Simulation summary

Formula, Symmetry, System, Functional, Remark, Surface formation energy [J/m2]
Ta10Nb3, "P-1, No. 2", "(010) face, film 16.2 angstroms in thickness", PET-OMat-S (machine-learned potential), -, 2.51
Ti3MoPt, "Cmcm, No. 63", "(001) face, film 4.4 angstroms in thickness", LDA, doubtful: it includes the strain energy of another functional's geometry, 2.50
Ru4Ni, Immm, "(110) surface, 8.6 Å film", SOGGA, doubtful: it includes the strain energy of another functional's geometry, 2.91
AuCoS2, "P2/c, No. 13", "(010) face, film 16.6 angstroms in thickness", r2SCAN+rVV10, -, 0.93
Be2Hf, "P6/mmm, No. 191", "(11-20) face, film 5.6 angstroms in thickness", PBEsol, -, 2.70
Sr2Ag2NiO2Se2, "I4/mmm, No. 139", "(100) face, film 4.0 angstroms in thickness", HISS, doubtful: it includes the strain energy of another functional's geometry, 0.92
HfMn6Sn6, "P6/mmm, No. 191", "(10-11) face, film 8.2 angstroms in thickness", AM05, doubtful: it includes the strain energy of another functional's geometry, 1.49
BaYAgSe3, "Cmcm, No. 63", "(110) face, film 8.1 angstroms in thickness", vdW-DF3-opt2, doubtful: it includes the strain energy of another functional's geometry, 0.72
Sr2CaAg3, P-3m1, "(11-20) surface, 8.0 Å film", r2SCAN, -, 0.57
Cs2NaScH6, Fm-3m, "(110) surface, 12.5 Å film", HSE06, -, 0.28
alpha-B, R-3m, "(10-11) surface, 12.0 Å film", LDA, -, 2.73
CaRh2Al2, P4/mbm, "(100) surface, 7.4 Å film", BEEF-vdW, -, 1.75
TiTaW4, "Cmmm, No. 65", "(100) face, film 8.9 angstroms in thickness", r2SCAN, -, 3.07
Hf5Mn4Fe, "P4/mmm, No. 123", "(110) face, film 8.8 angstroms in thickness", r2SCAN, -, 1.68
cubic K2GeF6, -, "(110) face, film 5.8 angstroms in thickness", SevenNet-l3i5 (machine-learned potential), -, 0.17
In2Ga2S5Se, "C2, No. 5", "(100) face, film 4.6 angstroms in thickness", HSE06, -, 0.29
Ag2TlAsS4, "I222, No. 23", "(010) face, film 16.9 angstroms in thickness", HISS, doubtful: it includes the strain energy of another functional's geometry, 0.15
BaAuGa2, "Cmcm, No. 63", "(001) face, film 3.6 angstroms in thickness", r2SCAN+SOC, doubtful: it includes the strain energy of another functional's geometry, 0.83
SrPbSe2, "R-3m, No. 166", "(11-20) face, film 6.5 angstroms in thickness", PBEsol, -, 0.71
KNa2P, "Pmmn, No. 59", "(010) face, film 12.8 angstroms in thickness", r2SCAN, -, 0.34
Mn2Fe, "C2/m, No. 12", "(100) face, film 8.6 angstroms in thickness", r2SCAN, doubtful: it includes the strain energy of another functional's geometry, 1.98
CaLaPTe, R3m, "(11-20) surface, 19.5 Å film", r2SCAN, -, 0.94
Zr6In2N, "Fm-3m, No. 225", "(111) face, film 20.6 angstroms in thickness", r2SCAN, -, 1.66
Sr2NiCu3Si2, "P3m1, No. 156", "(11-20) face, film 6.1 angstroms in thickness", r2SCAN, -, 1.17
LiSrBi, "P4/nmm, No. 129", "(100) face, film 4.8 angstroms in thickness", PBEsol+D3, doubtful: it includes the strain energy of another functional's geometry, 0.81
MnBiS2Br, C2/m, "(100) surface, 6.2 Å film", r2SCAN, not the ground state, 0.44
Sr5MgIn4, P4/mmm, "(110) surface, 5.7 Å film", PBEsol, -, 0.58
GaAl4P2As3, "I-4m2, No. 119", "(100) face, film 4.0 angstroms in thickness", HSE06, -, 0.67
YbRu2Ge2, I4/mmm, "(100) surface, 10.5 Å film", MACE-MPA-0 (machine-learned potential), -, 1.64
Fe2Pd7, "Fmmm, No. 69", "(010) face, film 11.3 angstroms in thickness", HSEsol, doubtful: it includes the strain energy of another functional's geometry, 1.60
TeSe, "P212121, No. 19", "(010) face, film 9.9 angstroms in thickness", LDA, doubtful: it includes the strain energy of another functional's geometry, 0.28
Ti3Ga, "Pm-3m, No. 221", "(111) face, film 9.2 angstroms in thickness", WC, doubtful: it includes the strain energy of another functional's geometry, 2.12